Relaxed structures from a DFT study of Mn on Ga's site at the perfect screw dislocation in GaAs (F-43m)

They can include metastable forms and reference structures, such as a clean host or a free molecule. Learned potentials proposed many of the starting structures, and made any amorphous part.

The defect in the dipole's cell (As288Ga287Mn, net moment 4 μB), relaxed in r2SCAN:
576
Lattice="21.2493 -19.6576 2.0034 20.655 19.6576 -2.0062 0 0 16.0337" pbc="T T T"
Ga 30.107 10.232 -0.962
As 13.843 9.346 -0.756
As 27.776 9.464 -0.75
Ga 13.839 6.891 -0.683
As 25.466 6.18 -0.564
Ga 16.156 10.179 -0.603
Ga 23.125 10.261 -0.567
As 16.156 12.636 -0.568
Ga 25.431 13.559 -0.588
As 18.511 6.124 -0.51
Ga 20.822 6.964 -0.491
As 20.811 9.42 -0.532
As 23.115 12.718 -0.504
Ga 18.466 13.475 -0.475
Ga 18.54 3.671 -0.366
As 18.444 15.928 -0.324
Ga 20.742 16.784 -0.291
Ga 40.734 0.401 0.032
As 20.665 19.233 -0.021
Ga 5.79 0.484 0.118
Ga 30.018 0.541 0.245
As 25.702 -3.657 0.376
Ga 14.123 -2.955 0.384
As 5.689 2.925 0.39
Ga 28.017 -2.809 0.457
Ga 35.944 3.596 0.482
Ga 8.004 3.699 0.622
As 11.854 -3.883 0.698
As 33.624 2.738 0.742
As 8.01 6.165 0.732
As 30.41 -6.933 0.825
Ga 11.811 -6.298 0.78
Ga 31.287 6.954 0.922
As 10.337 9.408 0.974
As 31.291 9.413 0.994
As 9.46 -6.97 1.127
Ga 10.331 6.945 1.057
Ga 32.716 -6.115 1.173
As 28.94 6.255 1.223
Ga 12.666 10.187 1.195
As 32.704 -3.617 1.251
As 12.727 2.785 1.328
Ga 28.946 3.834 1.298
Ga 26.617 10.28 1.297
As 15.017 6.093 1.367
Ga 24.303 6.998 1.448
As 17.325 9.38 1.418
As 24.297 9.454 1.422
As 26.617 12.742 1.369
Ga 14.975 13.477 1.405
Ga 35.032 -2.854 1.537
Ga 7.042 -2.767 1.534
Ga 15.03 3.634 1.516
As 21.991 6.155 1.521
Ga 17.332 6.923 1.47
Ga 19.639 10.217 1.472
As 19.628 12.672 1.524
Ga 21.937 13.514 1.525
As 4.74 -3.639 1.591
As 26.66 2.908 1.575
As 10.712 -0.568 1.663
As 19.71 2.851 1.675
Ga 22.013 3.7 1.66
As 21.902 15.967 1.685
As 34.949 -0.378 1.885
Ga 12.946 0.37 1.917
Ga 26.617 0.44 1.888
As 17.503 -0.453 2.02
As 24.347 -0.396 1.972
Ga 2.286 0.44 2.012
Ga 19.796 0.403 1.963
Ga 37.272 0.387 2.046
As 6.958 -0.332 2.102
As 20.005 -16.808 2.308
Ga 22.308 -15.952 2.317
As 22.198 -3.692 2.281
Ga 17.571 -2.904 2.273
Ga 24.5 -2.836 2.314
As 19.922 -6.99 2.443
Ga 22.232 -6.145 2.442
As 15.27 -3.752 2.405
As 37.181 2.827 2.417
Ga 4.534 3.732 2.412
As 22.283 -13.499 2.452
Ga 17.62 -12.751 2.506
Ga 24.595 -12.66 2.52
As 24.594 -10.202 2.547
Ga 19.931 -9.447 2.496
Ga 15.28 -6.206 2.544
As 15.3 -13.59 2.615
As 17.616 -10.29 2.552
As 26.913 -6.902 2.598
As 29.273 -3.621 2.594
Ga 10.612 -2.914 2.617
Ga 26.907 -9.357 2.675
As 9.175 3.014 2.724
Ga 12.965 -9.477 2.771
As 12.969 -7.027 2.781
Ga 29.244 -6.091 2.772
Ga 32.461 3.688 2.796
Ga 30.052 0.606 2.869
As 32.468 6.139 2.874
Ga 9.076 0.609 3.071
As 11.523 6.111 3.13
Ga 30.111 10.25 3.051
As 33.917 -7.014 3.176
Ga 8.289 -6.099 3.196
Ga 11.524 3.643 3.227
Ga 31.575 -2.896 3.328
As 30.122 3.01 3.253
Ga 13.841 6.923 3.327
Ga 27.78 7.013 3.281
As 13.83 9.386 3.252
As 27.783 9.468 3.276
As 8.315 -3.628 3.369
As 25.466 6.189 3.447
Ga 16.149 10.201 3.397
Ga 23.123 10.253 3.442
As 16.14 12.662 3.426
Ga 25.428 13.549 3.413
As 36.214 -3.714 3.536
As 18.504 6.112 3.496
Ga 20.816 6.957 3.515
As 20.809 9.412 3.475
As 23.114 12.708 3.502
Ga 18.456 13.486 3.533
As 16.217 2.811 3.58
Ga 18.529 3.656 3.643
Ga 25.485 3.734 3.562
Ga 38.526 -2.9 3.695
Ga 3.546 -2.832 3.655
As 23.183 2.889 3.682
As 18.428 15.94 3.686
Ga 20.73 16.792 3.722
As 27.928 -0.327 3.863
As 38.486 -0.452 3.981
As 3.387 -0.394 4
As 20.96 -0.423 3.99
Ga 16.264 0.372 3.963
Ga 23.238 0.439 3.956
Ga 33.93 0.399 4.047
Ga 40.769 0.408 4.019
As 20.647 19.24 4.011
As 13.937 -0.482 4.069
Ga 5.654 0.44 4.082
As 23.481 -16.77 4.296
Ga 18.834 -15.989 4.346
As 18.738 -3.726 4.291
Ga 21.038 -2.872 4.257
As 31.693 -0.556 4.283
Ga 18.763 -6.18 4.441
As 25.695 -3.636 4.38
Ga 14.079 -2.927 4.391
Ga 27.997 -2.763 4.428
As 5.709 2.909 4.4
As 18.805 -13.535 4.488
As 25.762 -13.472 4.531
Ga 21.116 -12.693 4.466
As 21.107 -10.237 4.503
Ga 23.421 -9.397 4.534
As 16.454 -7.02 4.533
As 23.413 -6.939 4.471
Ga 35.984 3.64 4.483
Ga 16.458 -9.474 4.573
Ga 25.728 -6.095 4.556
Ga 14.143 -12.755 4.665
Ga 28.076 -12.652 4.698
As 14.146 -10.304 4.726
As 28.077 -10.199 4.701
As 11.745 -3.662 4.684
As 33.676 2.803 4.677
Ga 7.997 3.834 4.682
As 30.413 -6.964 4.839
Ga 11.76 -6.146 4.781
As 7.987 6.256 4.756
Ga 30.403 -9.419 4.927
Ga 31.275 6.957 4.935
As 10.338 9.414 4.985
As 31.285 9.413 5.004
As 9.451 -6.944 5.145
Ga 10.333 6.956 5.065
Ga 32.764 -6.289 5.181
As 28.958 6.165 5.244
Ga 12.665 10.184 5.24
As 32.808 -3.873 5.251
Ga 28.951 3.698 5.347
Ga 26.604 10.29 5.304
As 12.719 2.735 5.366
As 15.011 6.075 5.37
As 17.322 9.378 5.414
As 24.292 9.449 5.432
As 26.601 12.742 5.381
Ga 14.981 13.449 5.436
Ga 7.061 -2.809 5.509
Ga 15.027 3.61 5.531
As 21.985 6.157 5.529
Ga 17.326 6.918 5.473
Ga 24.297 6.993 5.459
Ga 19.638 10.216 5.477
As 19.63 12.673 5.525
Ga 21.942 13.518 5.529
As 4.747 -3.655 5.591
Ga 35.075 -2.942 5.572
As 26.637 2.924 5.583
Ga 9.039 0.556 5.678
As 19.709 2.851 5.68
Ga 22.012 3.703 5.664
As 21.912 15.974 5.686
Ga 26.741 0.483 5.841
As 35.146 -0.495 5.936
Ga 19.78 0.401 5.939
As 17.498 -0.46 5.967
As 6.83 -0.389 6.034
As 24.436 -0.379 5.973
Ga 37.387 0.382 6.038
Ga 12.851 0.329 6.132
Ga 2.284 0.44 6.062
As 20.013 -16.804 6.312
Ga 22.314 -15.956 6.321
As 22.21 -3.681 6.297
Ga 17.561 -2.908 6.267
Ga 24.512 -2.821 6.329
As 15.263 -3.76 6.386
As 37.198 2.815 6.412
Ga 4.531 3.73 6.396
As 22.289 -13.502 6.459
Ga 17.632 -12.73 6.517
Ga 24.599 -12.661 6.53
Ga 19.938 -9.435 6.509
As 19.929 -6.98 6.457
Ga 15.278 -6.213 6.539
Ga 22.24 -6.136 6.454
As 15.318 -13.56 6.631
As 17.625 -10.274 6.566
As 24.59 -10.207 6.554
As 26.901 -6.927 6.599
As 29.223 -3.65 6.568
Ga 12.96 -9.478 6.747
Ga 26.908 -9.384 6.677
As 12.96 -7.025 6.729
As 9.169 2.87 6.656
Ga 29.22 -6.108 6.768
Ga 10.61 -3.015 6.831
Ga 32.433 3.649 6.811
As 31.65 -0.58 6.882
As 32.458 6.113 6.872
Ga 31.561 -3.008 7.133
As 10.696 -0.589 7.086
As 11.506 6.102 7.134
Ga 30.105 10.238 7.062
As 33.914 -7.021 7.249
Ga 8.269 -6.107 7.218
Ga 11.479 3.64 7.203
As 30.118 2.88 7.331
Ga 13.838 6.888 7.333
Ga 27.771 7.021 7.255
As 13.842 9.341 7.26
As 27.775 9.467 7.268
As 8.272 -3.65 7.409
Ga 16.157 10.173 7.408
As 16.156 12.626 7.437
Ga 25.431 13.558 7.43
As 18.509 6.126 7.505
As 25.465 6.182 7.454
Ga 20.821 6.964 7.526
As 20.81 9.42 7.484
Ga 23.124 10.26 7.45
As 23.115 12.717 7.512
Ga 18.463 13.473 7.54
As 36.216 -3.756 7.585
As 16.24 2.818 7.596
Ga 25.481 3.727 7.597
Ga 38.515 -2.908 7.719
Ga 3.561 -2.826 7.657
As 23.175 2.888 7.689
Ga 18.539 3.673 7.65
As 18.44 15.927 7.691
Ga 20.738 16.783 7.727
As 27.777 -0.39 7.94
Ga 33.801 0.333 7.857
Ga 23.228 0.438 7.93
As 38.456 -0.462 8.035
As 3.484 -0.383 8.019
As 20.932 -0.419 7.983
Ga 16.428 0.381 7.967
As 20.65 19.231 8.007
As 14.187 -0.504 8.056
Ga 40.735 0.402 8.055
Ga 5.788 0.482 8.139
As 23.475 -16.767 8.311
As 18.723 -3.72 8.297
Ga 21.024 -2.867 8.261
Ga 29.984 0.561 8.284
Ga 18.84 -15.987 8.354
Ga 18.752 -6.175 8.449
As 25.696 -3.657 8.391
Ga 14.123 -2.954 8.401
As 5.686 2.922 8.409
As 18.81 -13.535 8.494
As 25.764 -13.472 8.543
Ga 21.119 -12.695 8.472
As 21.108 -10.241 8.511
Ga 23.421 -9.402 8.544
As 16.441 -7.014 8.544
As 23.41 -6.948 8.481
Ga 28.009 -2.811 8.467
Ga 35.977 3.606 8.471
Ga 16.447 -9.47 8.584
Ga 25.724 -6.111 8.563
As 33.668 2.732 8.646
Ga 8.002 3.695 8.64
Ga 14.13 -12.744 8.673
Ga 28.071 -12.632 8.743
As 14.125 -10.281 8.734
As 28.075 -10.183 8.727
As 11.854 -3.881 8.716
As 30.402 -6.949 8.841
Ga 11.812 -6.296 8.799
As 8.007 6.161 8.75
Ga 30.408 -9.412 8.939
Ga 31.287 6.953 8.943
As 10.333 9.399 8.992
As 31.292 9.412 9.014
As 9.46 -6.965 9.148
Ga 10.328 6.938 9.075
Ga 32.711 -6.151 9.195
As 28.939 6.257 9.239
Ga 12.663 10.17 9.215
As 32.699 -3.668 9.274
As 12.726 2.785 9.345
Ga 28.949 3.835 9.309
Ga 26.616 10.28 9.316
As 15.016 6.092 9.385
As 17.324 9.378 9.434
As 24.296 9.454 9.439
As 26.616 12.741 9.387
Ga 14.982 13.429 9.426
Ga 15.03 3.634 9.533
As 21.99 6.155 9.538
Ga 17.332 6.922 9.486
Ga 24.302 6.998 9.466
Ga 19.637 10.216 9.489
As 19.626 12.671 9.54
Ga 21.936 13.513 9.541
As 4.74 -3.64 9.608
Ga 35.03 -2.928 9.578
Ga 7.042 -2.769 9.552
As 26.662 2.906 9.59
As 10.712 -0.568 9.68
As 19.709 2.852 9.692
Ga 22.012 3.7 9.677
As 21.901 15.966 9.701
As 34.893 -0.488 9.916
Ga 12.946 0.37 9.935
Ga 26.603 0.437 9.895
As 17.503 -0.453 10.037
As 24.336 -0.397 9.987
Ga 2.275 0.438 10.036
Ga 19.796 0.404 9.98
Ga 37.214 0.37 10.033
As 6.958 -0.333 10.121
As 20.007 -16.807 10.326
Ga 22.309 -15.953 10.336
As 22.196 -3.692 10.298
Ga 17.571 -2.904 10.29
Ga 24.497 -2.837 10.331
As 15.27 -3.752 10.423
As 37.162 2.809 10.427
Ga 4.529 3.729 10.432
As 22.283 -13.499 10.47
Ga 17.624 -12.745 10.521
Ga 24.594 -12.663 10.538
Ga 19.932 -9.445 10.514
As 19.922 -6.989 10.46
Ga 22.231 -6.145 10.46
As 15.308 -13.586 10.625
As 17.619 -10.287 10.569
As 24.59 -10.205 10.564
As 26.905 -6.909 10.614
Ga 15.28 -6.206 10.562
As 29.255 -3.637 10.605
Ga 10.612 -2.914 10.635
Ga 26.903 -9.363 10.692
As 9.175 3.013 10.741
Ga 12.966 -9.477 10.79
As 12.97 -7.028 10.799
Ga 29.234 -6.104 10.786
Ga 32.477 3.623 10.793
Ga 30.012 0.61 10.87
As 32.477 6.091 10.873
Ga 9.077 0.608 11.089
As 11.522 6.109 11.149
Ga 30.113 10.243 11.071
As 33.916 -7.037 11.198
Ga 8.29 -6.1 11.216
Ga 11.524 3.641 11.245
Ga 31.557 -2.94 11.332
As 30.124 3.005 11.265
Ga 13.84 6.919 11.346
Ga 27.781 7.01 11.298
As 13.831 9.381 11.274
As 27.783 9.465 11.293
As 8.315 -3.629 11.387
Ga 16.152 10.189 11.421
Ga 25.427 13.549 11.431
As 36.23 -3.782 11.547
As 18.503 6.113 11.514
As 25.467 6.187 11.465
Ga 20.815 6.956 11.532
As 20.808 9.412 11.492
Ga 23.121 10.252 11.459
As 16.144 12.645 11.454
As 23.113 12.708 11.518
As 16.217 2.811 11.597
Ga 25.488 3.732 11.578
Ga 18.456 13.482 11.55
Ga 38.52 -2.911 11.712
Ga 3.545 -2.834 11.672
As 23.184 2.888 11.7
Ga 18.528 3.657 11.661
As 18.428 15.936 11.703
Ga 20.728 16.789 11.739
As 27.908 -0.334 11.874
As 38.424 -0.462 11.991
As 3.387 -0.395 12.017
As 20.96 -0.423 12.009
Ga 16.265 0.372 11.981
Ga 23.238 0.439 11.976
Ga 40.725 0.398 12.041
As 20.637 19.238 12.021
As 13.937 -0.483 12.086
Ga 33.893 0.334 12.083
Ga 5.654 0.439 12.1
As 31.645 -0.588 12.235
As 23.474 -16.772 12.318
As 18.737 -3.728 12.309
Ga 21.037 -2.873 12.275
Ga 18.819 -16.003 12.362
As 25.691 -3.638 12.396
Ga 14.078 -2.927 12.408
Ga 27.994 -2.768 12.446
As 5.709 2.908 12.418
As 18.797 -13.546 12.504
As 25.758 -13.475 12.549
Ga 21.11 -12.7 12.483
As 21.103 -10.243 12.52
As 23.41 -6.942 12.489
Ga 18.761 -6.182 12.459
Ga 35.972 3.617 12.502
Ga 16.456 -9.48 12.591
Ga 23.418 -9.4 12.552
As 16.453 -7.024 12.551
Ga 25.725 -6.097 12.573
Ga 14.144 -12.769 12.677
Ga 28.072 -12.656 12.716
As 14.145 -10.316 12.742
As 28.072 -10.205 12.718
As 11.745 -3.663 12.701
As 33.673 2.753 12.699
Ga 7.997 3.834 12.7
Ga 11.759 -6.149 12.799
As 7.987 6.256 12.773
Ga 30.397 -9.427 12.944
As 30.404 -6.974 12.854
Ga 31.287 6.922 12.945
As 10.338 9.415 13.002
As 31.29 9.388 13.017
Ga 10.333 6.957 13.083
As 9.452 -6.949 13.164
Ga 32.754 -6.306 13.196
As 32.793 -3.895 13.263
As 28.961 6.159 13.259
Ga 12.664 10.187 13.259
Ga 26.604 10.289 13.321
As 12.72 2.735 13.384
Ga 28.955 3.693 13.367
As 15.012 6.074 13.389
As 17.323 9.376 13.439
As 24.292 9.448 13.448
As 26.6 12.741 13.398
Ga 7.061 -2.81 13.525
Ga 15.028 3.609 13.549
As 21.986 6.156 13.546
Ga 17.327 6.917 13.494
Ga 24.297 6.991 13.476
Ga 19.638 10.216 13.495
As 19.631 12.673 13.543
Ga 14.983 13.443 13.461
Ga 21.943 13.518 13.546
As 4.747 -3.656 13.608
Ga 35.08 -3.017 13.559
As 26.64 2.92 13.6
Ga 9.041 0.556 13.694
As 19.709 2.85 13.697
Ga 22.012 3.702 13.681
As 21.913 15.974 13.702
Ga 26.745 0.48 13.863
As 35.077 -0.611 13.978
As 17.498 -0.462 13.985
As 6.833 -0.389 14.049
As 24.44 -0.381 13.994
Ga 19.78 0.401 13.958
Ga 12.851 0.329 14.149
Ga 37.316 0.34 14.074
Ga 2.277 0.439 14.075
As 19.993 -16.813 14.333
Ga 22.299 -15.963 14.341
As 22.21 -3.683 14.315
Ga 17.561 -2.91 14.285
Ga 24.513 -2.824 14.348
As 15.262 -3.763 14.403
As 37.16 2.786 14.445
Ga 4.53 3.731 14.411
As 22.282 -13.507 14.476
Ga 17.624 -12.741 14.534
Ga 24.594 -12.664 14.548
Ga 19.934 -9.441 14.526
As 19.927 -6.984 14.474
Ga 22.239 -6.139 14.471
As 15.311 -13.58 14.647
As 17.621 -10.283 14.583
As 24.588 -10.208 14.572
As 26.903 -6.924 14.616
Ga 15.276 -6.217 14.556
As 29.228 -3.641 14.585
Ga 26.908 -9.383 14.694
As 12.959 -7.031 14.746
As 9.17 2.87 14.673
Ga 12.96 -9.487 14.762
Ga 29.225 -6.102 14.784
Ga 10.61 -3.015 14.848
As 31.658 -0.544 14.77
Ga 32.436 3.603 14.865
As 32.464 6.083 14.895
Ga 31.567 -2.963 15.131
As 10.696 -0.59 15.103
Ga 8.268 -6.108 15.234
Ga 11.48 3.641 15.22
As 11.508 6.104 15.151
As 33.912 -7.017 15.268
Ga 27.773 7.017 15.272
As 8.272 -3.651 15.426
As 30.109 2.873 15.356
As 36.217 -3.762 15.605
As 16.241 2.817 15.613
Ga 25.482 3.725 15.613
Ga 38.516 -2.912 15.737
Ga 3.562 -2.825 15.672
As 23.176 2.887 15.705
Ga 23.231 0.437 15.95
Mn 33.766 0.377 15.863
As 3.487 -0.381 16.028
As 20.935 -0.42 16.002
As 27.791 -0.391 15.967
Ga 16.428 0.38 15.984
As 14.187 -0.505 16.073
As 38.455 -0.466 16.051
As 23.472 -16.768 16.326
As 18.723 -3.722 16.314
Ga 21.024 -2.869 16.278
Ga 18.811 -16.008 16.378
As 18.798 -13.551 16.512
Ga 21.11 -12.704 16.489
As 21.104 -10.248 16.527
As 23.411 -6.949 16.498
Ga 18.751 -6.178 16.466
As 25.764 -13.47 16.56
Ga 16.445 -9.476 16.6
Ga 23.418 -9.405 16.561
As 16.439 -7.018 16.56
Ga 25.726 -6.11 16.581
Ga 14.128 -12.756 16.689
As 28.079 -10.176 16.744
Ga 28.072 -12.627 16.759
As 14.124 -10.29 16.751
Ga 30.413 -9.401 16.955
